Computed values

We ran HSE06 on magnesium–nitrogen-vacancy complex, with magnesium on the boron sublattice, in a free-standing hexagonal BN monolayer (remark: depends on the cell's size; not checked against measurements) and found that its formation energy when neutral (from hcp Mg, α-B and N2 gas) is 8.19 eV.